We ran r2SCAN meta-GGA on ordered Ga₀.₇₅Al₀.₂₅P₀.₅Sb₀.₂₅As₀.₂₅ (P1) (at 4 GPa) and found that its hole mass (harmonic mean over directions) is 0.216 m_e. We ran rVV10 on CS₂ (carbon disulfide) (P4₂/mnm) (at 0.5 GPa) (remark: doubtful) and found that its hole mass (harmonic mean over directions) is 0.924 m_e. When LiLa₂FeO₆ (R3̄) (-3% biaxial strain in the (11-20) plane, other dimensions held) is calculated with HSEsol (remark: not the ground state), the hole mass (harmonic mean over directions) is 1.268 m_e and the largest spin moment on one atom is 2.619 μB. We ran mBJ on ScAgSe₂ (P3̄m1) and found that its hole mass (harmonic mean over directions) is 0.359 m_e. We ran rMS-RPBEl on La₂MoO₆ (I4̄2m) (remark: doubtful) and found that its hole mass (harmonic mean over directions) is 2.313 m_e. We ran PBEsol+D3(BJ) on ordered AlP₀.₅As₀.₅ (Pmn2₁) (-2.4% uniaxial strain along [010]) and found that its hole mass (harmonic mean over directions) is 0.374 m_e. We ran DFT (PBEsol) on MgZn₆Te₇ (R3m) and found that its hole mass (harmonic mean over directions) is 0.222 m_e. When Ga8P7Sb (I-42m) is calculated with r2SCAN meta-GGA, the hole mass (harmonic mean over directions) is 0.224 m_e.